Simulation summary

With isotropic Eliashberg theory in r2SCAN, we obtain for Li3Nb7Pd2 (P4/mmm, tetragonal) (spin-orbit: if heavy) a superconducting temperature by isotropic Eliashberg theory in r2SCAN, with any correction for spin-orbit coupling of 6.3 K. With isotropic Eliashberg theory in r2SCAN, we obtain for Y2Zr6N7 (Fm-3m, cubic) (spin-orbit: if heavy) a superconducting temperature by isotropic Eliashberg theory in r2SCAN, with any correction for spin-orbit coupling of 3.7 K. With isotropic Eliashberg theory in r2SCAN, we obtain for CaRh2As2 (I4/mmm, tetragonal) (spin-orbit: if heavy) a superconducting temperature by isotropic Eliashberg theory in r2SCAN, with any correction for spin-orbit coupling of 3.1 K. Calculations on Sc4Pt3AuHg4 (P4mm, tetragonal) (spin-orbit: if heavy) with Eliashberg theory (on r2SCAN's linear response, with PBEsol's spin-orbit correction) yield a superconducting temperature by isotropic Eliashberg theory in r2SCAN, with any correction for spin-orbit coupling of 0.0 K, a superconducting temperature by anisotropic Eliashberg theory in r2SCAN, with any correction for spin-orbit coupling of 0.0 K, an electron-phonon coupling λ in r2SCAN, with any correction for spin-orbit coupling of 0.34, a logarithmic mean energy of the phonons that couple in r2SCAN, with any correction for spin-orbit coupling of 8.6 meV, a Sommerfeld coefficient γ in r2SCAN, with any correction for spin-orbit coupling of 10.42 mJ/(mol K²) and a product of λ and the phonons' mean square energy of 56 meV².